1. Na3MoO5 (P4_2/ncm, tetragonal): r²SCAN+U shear modulus 14 GPa, Young's modulus 38 GPa
2. Bi2Pt3Te4 (P-3m1, trigonal): r²SCAN+D4 shear modulus 30 GPa, Young's modulus 76 GPa
3. NaLiCd2Al2F12 (P312, trigonal): r²SCAN+rVV10 shear modulus 34 GPa, Young's modulus 91 GPa
4. Al2SbAs (I-42d): r²SCAN+rVV10 shear modulus 38 GPa, Young's modulus 95 GPa
5. TcCu49Ge6 (Pm, monoclinic): DFT (r2SCAN) shear modulus 49 GPa, Young's modulus 133 GPa
6. NaBeN (P63/mmc): DFT (r2SCAN) shear modulus 87 GPa, Young's modulus 204 GPa
7. Cr7IrTa8O32 (P1, triclinic): r²SCAN+U shear modulus 108 GPa, Young's modulus 279 GPa
8. PbCd2HfO6 (P21/c): DFT (r2SCAN) shear modulus 69 GPa, Young's modulus 181 GPa
9. KNa3B3C21 (Cm): DFT (r2SCAN) shear modulus 83 GPa, Young's modulus 204 GPa
10. CuBe3Zn2 (R-3m, rhombohedral): DFT (r2SCAN) shear modulus 109 GPa, Young's modulus 255 GPa
11. Hf3Ga2B4 (P-6m2, hexagonal): DFT (r2SCAN) shear modulus 84 GPa, Young's modulus 215 GPa
12. LuSeCl (Pmmn): r²SCAN+D4 shear modulus 16 GPa, Young's modulus 41 GPa
13. KY2CuS4 (Cmcm): r²SCAN+rVV10 shear modulus 36 GPa, Young's modulus 90 GPa
14. CuZn2GaTe4 (P2221): DFT (r2SCAN) shear modulus 27 GPa, Young's modulus 68 GPa
15. Zr5Ga2C3 (R-3m, rhombohedral): DFT (r2SCAN) shear modulus 105 GPa, Young's modulus 253 GPa
16. CeTh6ZrO16 (R-3m, rhombohedral): DFT (r2SCAN) shear modulus 92 GPa, Young's modulus 239 GPa
17. ScPt4In (Amm2, orthorhombic): DFT (r2SCAN) shear modulus 73 GPa, Young's modulus 195 GPa
18. Zr5AgHg2 (P4_2/mcm, tetragonal): DFT (PBEsol) shear modulus 54 GPa, Young's modulus 141 GPa
19. Li6Si2O7 (lithium pyrosilicate) (R-3, rhombohedral): DFT (r2SCAN) shear modulus 33 GPa, Young's modulus 87 GPa
20. CdIn2GeN4 (Pmn2_1, orthorhombic): r²SCAN+rVV10 shear modulus 63 GPa, Young's modulus 167 GPa
21. hexagonal delafossite copper scandium oxide: r²SCAN+U shear modulus 47.4 GPa, Young's modulus 128 GPa
22. KPtSn (Pnma): DFT (r2SCAN) shear modulus 19 GPa, Young's modulus 52 GPa
23. K4Na14Ba9O18 (P4mm, tetragonal): r²SCAN+rVV10 shear modulus 32 GPa, Young's modulus 82 GPa
24. GaCl2F (Immm, orthorhombic): DFT (r2SCAN) shear modulus 18 GPa, Young's modulus 44 GPa
25. Ba2Sr3Sc4Rh2Si2O10 (I4/mmm): DFT (PBEsol) shear modulus 59 GPa, Young's modulus 149 GPa
26. LaGaF (R-3m, rhombohedral): r²SCAN+rVV10 shear modulus 51 GPa, Young's modulus 127 GPa
27. CuRu2Cl6 (Cm): DFT (r2SCAN) shear modulus 19 GPa, Young's modulus 49 GPa
28. Hg2(HF)(OH)2F2 (P21): r²SCAN+rVV10 shear modulus 13 GPa, Young's modulus 35 GPa
29. Ti6ON2 (P-31m, trigonal): DFT (r2SCAN) shear modulus 104 GPa, Young's modulus 265 GPa
30. Nd3Si6N11 (P-42_1m, tetragonal): DFT (r2SCAN) shear modulus 103 GPa, Young's modulus 261 GPa
31. CsBa24O24 (Cmmm, orthorhombic): r²SCAN+rVV10 shear modulus 11 GPa, Young's modulus 28 GPa
32. LaNiCu (Pnma): DFT (r2SCAN) shear modulus 22 GPa, Young's modulus 60 GPa